Simulation summary

Formula  System  Functional  Remark  Result
low-density non-crystalline InGaZnO₄ (mass density 5.53 g/cm³)  O atom (bonded to 2 Ga and 1 Zn; 3.38 Å from the defect) at interstitial H (charge -1; as a hydroxyl; nearest metals Zn at 2.4 Å, Zn at 2.4 Å, Ga at 2.5 Å, In at 2.9 Å and Ga at 2.9 Å)  HSE06 on r2SCAN geometries  such values missed their lab check; a learned potential made the glass; metals trap two of the electrons, and in HSE06 such forms are almost never as stable as charge +1; includes a lasting rearrangement of the glass  quadrupole coupling C_Q of ¹⁷O 5.72 MHz
a-In-Zn-O (cation ratio In:Zn = 1:5)  O atom (bonded to 1 In and 3 Zn; to 2 In and 2 Zn without the defect; 1.81 Å from the defect) at an O vacancy (charge +2; the missing O was bonded to 4 Zn; nearest metals Zn at 1.7 Å, Zn at 2.1 Å, Zn at 2.9 Å, Zn at 2.9 Å and Zn at 3.0 Å)  r2SCAN  such values missed their lab check; a learned potential made the glass  quadrupole coupling C_Q of ¹⁷O 3.90 MHz; field-gradient asymmetry η 0.64
amorphous InGaZnO_x (In/Ga/Zn molar ratio 1/4/1)  O atom (bonded to 2 In and 2 Ga at 1.92 to 2.15 Å), quenched sample no. 1, free of defects  LAK on r2SCAN geometries  such values missed their lab check; a learned potential made the glass  quadrupole coupling C_Q of ¹⁷O 2.20 MHz
amorphous InGaZnO_x (In/Ga/Zn molar ratio 2/2/1)  O atom (bonded to 2 In and 1 Ga at 1.81 to 2.13 Å) (the higher in coupling of 2 such), quenched sample no. 3, free of defects  LAK on r2SCAN geometries  such values missed their lab check; a learned potential made the glass  quadrupole coupling C_Q of ¹⁷O 5.40 MHz
amorphous InGaZnO_x (In/Ga/Zn molar ratio 1/2/1)  O atom (bonded to 1 In, 1 Ga and 2 Zn at 1.96 to 2.13 Å), quenched sample no. 2, free of defects  r2SCAN  such values missed their lab check; a learned potential made the glass  quadrupole coupling C_Q of ¹⁷O 2.12 MHz; field-gradient asymmetry η 0.81
a-In-Zn-O (cation ratio In:Zn = 2:1)  O atom (bonded to 3 In; 3.40 Å from the defect) at interstitial H (charge +1; as a hydroxyl; nearest metals Zn at 2.3 Å, In at 2.6 Å, In at 2.7 Å, In at 2.8 Å and In at 2.8 Å)  HSE06 on r2SCAN geometries  such values missed their lab check; a learned potential made the glass  quadrupole coupling C_Q of ¹⁷O 5.12 MHz
amorphous In-Ga-Zn oxide (In:Ga:Zn = 2:1:2)  O atom (bonded to 2 In and 1 Zn; 3.53 Å from the defect) at interstitial H (charge +1; as a hydroxyl; nearest metals In at 2.6 Å, Zn at 2.7 Å, In at 2.7 Å, In at 2.7 Å and In at 2.8 Å)  LAK on r2SCAN geometries  such values missed their lab check; a learned potential made the glass  quadrupole coupling C_Q of ¹⁷O 4.55 MHz
amorphous InGaZnO_x (In/Ga/Zn molar ratio 1/3/2)  O atom (bonded to 1 In, 1 Ga and 1 Zn; 3.57 Å from the defect) at interstitial H (charge -1; as H on metal; nearest metals Zn at 1.7 Å, Zn at 2.1 Å, Ga at 2.5 Å, In at 3.2 Å and Zn at 3.4 Å)  r2SCAN  such values missed their lab check; a learned potential made the glass; usually not the lowest form at this charge  quadrupole coupling C_Q of ¹⁷O 5.05 MHz; field-gradient asymmetry η 0.35
a-In-Ga-O (cation ratio In:Ga = 3:1)  O atom (bonded to 1 In and 2 Ga; 3.89 Å from the defect) at an O vacancy holding one H (charge -1; as H on metal; the missing O was bonded to 2 In and 1 Ga; nearest metals In at 2.0 Å, In at 2.0 Å, In at 3.4 Å, In at 3.4 Å and In at 3.5 Å)  LAK on r2SCAN geometries  such values missed their lab check; a learned potential made the glass; metals trap two of the electrons, and in HSE06 such forms are almost never as stable as charge +1  quadrupole coupling C_Q of ¹⁷O 4.67 MHz
amorphous Ga2O3  O atom (bonded to 3 Ga; 3.16 Å from the defect) at an O vacancy holding two H (charge +2; as one H on metal and a hydroxyl; the missing O was bonded to 3 Ga; nearest metals Ga at 1.8 Å, Ga at 1.8 Å, Ga at 2.6 Å, Ga at 3.1 Å and Ga at 3.5 Å)  LAK on r2SCAN geometries  such values missed their lab check; a learned potential made the glass  quadrupole coupling C_Q of ¹⁷O 6.49 MHz
amorphous In-Zn oxide (In:Zn = 1:3)  O atom (bonded to 2 In and 2 Zn at 1.95 to 2.24 Å), defect-free, quenched sample 4  LAK on r2SCAN geometries  such values missed their lab check; a learned potential made the glass  quadrupole coupling C_Q of ¹⁷O -1.48 MHz
amorphous form of In₂O₃  O atom (bonded to 3 In at 2.07 to 2.13 Å) (the lower in coupling of 2 such), quenched sample no. 2, free of defects  HSE06 on r2SCAN geometries  such values missed their lab check; a learned potential made the glass  quadrupole coupling C_Q of ¹⁷O 4.99 MHz
a-Ga-Zn-O (cation ratio Ga:Zn = 1:2)  O atom (bonded to 3 Ga; 3.01 Å from the defect) at interstitial H (charge +1; as a hydroxyl; nearest metals Zn at 2.5 Å, Zn at 2.5 Å, Zn at 2.5 Å, Zn at 2.9 Å and Ga at 2.9 Å)  LAK on r2SCAN geometries  such values missed their lab check; a learned potential made the glass  quadrupole coupling C_Q of ¹⁷O 4.24 MHz
amorphous InGaZnO_x (In/Ga/Zn molar ratio 1/1/2)  O atom (bonded to 3 In and 1 Ga at 1.88 to 2.36 Å), quenched sample no. 2, free of defects  HSE06 on r2SCAN geometries  such values missed their lab check; a learned potential made the glass  quadrupole coupling C_Q of ¹⁷O 1.71 MHz
amorphous InGaZnO_x (In/Ga/Zn molar ratio 4/2/3)  O atom (bonded to 3 In and 1 Ga at 2.12 to 2.29 Å), quenched sample no. 3, free of defects  r2SCAN  such values missed their lab check; a learned potential made the glass  quadrupole coupling C_Q of ¹⁷O 2.18 MHz; field-gradient asymmetry η 0.41
a-In-Zn-O (cation ratio In:Zn = 1:1)  O atom (bonded to 3 In and 1 Zn; 3.65 Å from the defect) at interstitial H (charge -1; as a hydroxyl; nearest metals Zn at 2.2 Å, Zn at 2.4 Å, In at 2.6 Å, In at 2.6 Å and In at 2.7 Å)  LAK on r2SCAN geometries  such values missed their lab check; a learned potential made the glass; metals trap two of the electrons, and in HSE06 such forms are almost never as stable as charge +1; includes a lasting rearrangement of the glass; the sign means little, as η is near 1  quadrupole coupling C_Q of ¹⁷O -2.18 MHz